Hf2OsAl3 in P63/mmc
functional: r2SCAN
E_f: -0.64 eV per atom

Mg2RuAg in P4/mmm
functional: PBEsol
E_f: -0.02 eV per atom

SrCaO2 in P-3m1, 3 + 3 superlattice
functional: PBEsol
E_f: -2.92 eV per atom

Rb2Cu2SSe in Amm2
functional: HSE06
E_f: -0.86 eV per atom

AgGa3AsPSe2 in Pm, 2 + 2 superlattice
functional: PET-MAD-S 1.6 (machine-learned potential)
E_f: -0.49 eV per atom

LiYCu2P2 in P-3m1
functional: r2SCAN
E_f: -0.92 eV per atom

Mg4Co2Zn3Cd3 in R-3m, 2 + 2 superlattice
functional: PBEsol
E_f: -0.01 eV per atom

Ca2SiGeO6 in R-3m, 2 + 2 superlattice
functional: SCAN
E_f: -2.81 eV per atom

Cu2Zn2Ge in P-3m1
functional: r2SCAN
E_f: 0.02 eV per atom

ZrTiAl6 in I4mm, 1 + 1 superlattice
functional: PBEsol
E_f: -0.46 eV per atom

TiNi4 in R-3m
functional: mBEEF
remark: doubtful: it includes the strain energy of another functional's geometry
E_f: 0.03 eV per atom

W2B in Pbcn
functional: MS2
remark: doubtful: it includes the strain energy of another functional's geometry
E_f: -0.01 eV per atom
measured: W2B (tetragonal C16 CuAl2-type, I4/mcm): formation enthalpy -0.226 eV/atom (298 K)

HfTiTe4 in C2/m
functional: vdW-DF2
remark: doubtful: it includes the strain energy of another functional's geometry
E_f: -0.68 eV per atom

Ca2SnPbAsP in P4mm, 1 + 1 superlattice
functional: PBEsol
E_f: -0.71 eV per atom

AuAl in P21/m
functional: r2SCAN
E_f: -0.41 eV per atom
measured: AuAl (β): formation enthalpy -77.4 kJ/mol

La2Pt2CuAuZn4 in P-4m2, 1 + 1 superlattice
functional: mBEEF
remark: doubtful: it includes the strain energy of another functional's geometry
E_f: -0.70 eV per atom